Vanadium substituting for magnesium in wurtzite magnesium telluride (1 in 18) was studied in M08-HX, where its total spin magnetic moment of the cell equals 3 μ_B and its maximum site-projected spin moment equals 2.658 μ_B. Within vdW-DF, SrCaYAgSe4 in P2/m is found to have a heat of formation of -1.77 eV atom⁻¹. Within MACE-MPA-0 (machine-learned potential), InGa5TeSeS4 in Cm (remark: doubtful: it includes the strain energy of another functional's geometry) is found to have a ΔE_mix vs. Cm InGa5TeSe5 and Cm InGa5TeS5 of 0.420 meV atom⁻¹. ordered TiS1.5Te0.25Se0.25 in Cm was studied in HSE06+D3(BJ) (remark: doubtful: it includes the strain energy of another functional's geometry), where its heat of formation equals -1.41 eV atom⁻¹. Within PBEsol, the silver indium hafnium sulfide AgInHfS3 in Cmcm is found to have a unit cell dimension a of 3.596 Å, a length of lattice vector b of 15.03 Å, a c-axis lattice parameter of 9.934 Å, a theoretical density of 6.153 g/cc, a mean nearest-neighbour (NN) spacing of 2.504 Å and a shortest interatomic distance of 2.433 Å. Hf4SnSe9Te in Cm was studied in r2SCAN+D3(BJ), where its V/N equals 26.2 Å³ per atom. Tellurium substituting for zinc (Te_Zn) in Cu2ZnSiS4 (copper zinc silicon sulfide) in Pmn2_1 (1 in 4) was studied in HSE06, where its calculated width of the largest electronic gap close to EF equals 1.777 eV and its calculated occupied-unoccupied gap equals 1.777 eV. Experiment gives undoped Cu2ZnSiS4 (orthorhombic wurtz-stannite, Pmn21) an optical gap of 3.25 eV (optical band edge). The (001) face of Ca-Pd-Au compound Ca2Pd2Au3 in C2/m (6.4 Å film) was studied in r²SCAN, where its work function φ equals 4.44 eV.